DFT results

PtPd₅Zr₂ [Pbam] was studied in r²SCAN, where its number of electrons in occupied 4d states per Zr atom equals 2.8, its normalized first moment of the occupied Zr 4d projected density of states about E_F equals -4.25 eV, its number of electrons in occupied 4d states per Pd atom equals 9.2, its normalized first moment of the occupied Pd 4d projected density of states about E_F equals -4.25 eV, its number of electrons in occupied 5d states per Pt atom equals 9.0 and its normalized first moment of the occupied Pt 5d projected density of states about E_F equals -4.53 eV.
In₉Zn₄Ca₁₁ [Cmmm] was studied in r²SCAN, where its number of electrons in occupied 3d states per Zn atom equals 10, its normalized first moment of the occupied Zn 3d projected density of states about E_F equals -7.41 eV, its number of electrons in occupied 5s states per In atom equals 1.5, its normalized first moment of the occupied In 5s projected density of states about E_F equals -5.27 eV, its number of electrons in occupied 5p states per In atom equals 3.0 and its normalized first moment of the occupied In 5p projected density of states about E_F equals -1.70 eV.
RuSc₆Ge₂ [P6̄2m] was studied in r²SCAN, where its optical reflectivity R at 450 nm equals 48 %, its optical reflectivity R at 550 nm equals 46 %, its optical reflectivity R at 633 nm equals 40 % and its optical reflectivity R at 650 nm equals 39 %.
Within r²SCAN, AlInNi₆ [P4/mmm] is found to have an optical reflectivity R at 450 nm of 58 %, an optical reflectivity R at 550 nm of 68 %, an optical reflectivity R at 633 nm of 67 % and an optical reflectivity R at 650 nm of 67 %.
GaMn₂YSr₂O₇ [Ima2] was studied in r²SCAN+U shifted to the HSE06 gap, where its n(0) equals 1.93, its ion-clamped dielectric constant equals 3.72, its RI at 589 nm equals 1.98, its long-wavelength birefringence equals 0.053, its Δn(589 nm) equals 0.063 and its optical absorption edge at 1 μm⁻¹ (direct transitions only) equals 3.57 eV.
Au₃Sr₂P [Pmm2] was studied in r²SCAN, where its Sr-4d N(E_F) per eV per Sr atom equals 0.31, its Au-5d N(E_F) per eV per Au atom equals 0.049 and its P-3p N(E_F) per eV per P atom equals 0.23.
TiO₅S [C2/c] was studied in r²SCAN, where its average Bader volume of Ti equals 7.0 Å3, its average Bader volume of S equals 3.4 Å3 and its average Bader volume of O equals 14.7 Å3.
C₅H₄LiNO₃S [P1̄] was studied in r²SCAN+rVV10, where its single-crystal elastic constant C24 equals 0.0 GPa, its single-crystal elastic constant C25 equals 0.0 GPa, its single-crystal elastic constant C26 equals -0.9 GPa, its single-crystal elastic constant C34 equals 1.1 GPa, its single-crystal elastic constant C35 equals -0.8 GPa and its single-crystal elastic constant C36 equals 1.7 GPa.